According to G0W0 from r2SCAN, lithium niobite (LiNbO2) has a calculated difference between the direct and fundamental G0W0 band gaps without excitonic effects of 0.00 eV.
At the G0W0 from r2SCAN level, Ba2CdTe3 [Pnma] shows a calculated difference between the direct and fundamental G0W0 band gaps without excitonic effects of 0.00 eV.
At the G0W0 from r2SCAN level, MgB2O4 [I-4] shows a calculated difference between the direct and fundamental G0W0 band gaps without excitonic effects of 0.31 eV.
According to G0W0 from r2SCAN, InTeS [P21/c] has a calculated difference between the direct and fundamental G0W0 band gaps without excitonic effects of 0.51 eV.
At the G0W0 from r2SCAN level, SrAl2SiO3N2 [P2_12_12_1] shows a calculated difference between the direct and fundamental G0W0 band gaps without excitonic effects of 0.00 eV.
According to G0W0 from r2SCAN, BaCaGe [Pnma] has a calculated difference between the direct and fundamental G0W0 band gaps without excitonic effects of 0.00 eV.
At the G0W0 from r2SCAN level, cubic perovskite rubidium calcium fluoride shows a calculated difference between the direct and fundamental G0W0 band gaps without excitonic effects of 0.14 eV.
At the G0W0 from r2SCAN level, BaAl4S7 [Pmn2_1] shows a calculated difference between the direct and fundamental G0W0 band gaps without excitonic effects of 0.18 eV.
According to G0W0 from r2SCAN, β-aluminum titanate [Cmcm] has a calculated difference between the direct and fundamental G0W0 band gaps without excitonic effects of 0.23 eV.
At the G0W0 from r2SCAN level, SrB4S7 [Pmn2_1] shows a calculated difference between the direct and fundamental G0W0 band gaps without excitonic effects of 0.00 eV.
At the G0W0 from r2SCAN level, LiTaO2 [P6_3/mmc] shows a calculated difference between the direct and fundamental G0W0 band gaps without excitonic effects of 0.00 eV.
At the G0W0 from r2SCAN level, MgGaF5 [C2/c] shows a calculated difference between the direct and fundamental G0W0 band gaps without excitonic effects of 0.00 eV.
According to G0W0 from r2SCAN, Mg2CdTe3 [Cc] has a calculated difference between the direct and fundamental G0W0 band gaps without excitonic effects of 0.00 eV.
According to G0W0 from r2SCAN, LiInO2 [I41/amd] has a calculated difference between the direct and fundamental G0W0 band gaps without excitonic effects of 0.65 eV.
At the G0W0 from r2SCAN level, ordered ZnSe0.5S0.5 [P-4m2] shows a calculated difference between the direct and fundamental G0W0 band gaps without excitonic effects of 0.00 eV.
At the G0W0 from r2SCAN level, mercury(II) molybdate [C2/c] shows a calculated difference between the direct and fundamental G0W0 band gaps without excitonic effects of 0.22 eV.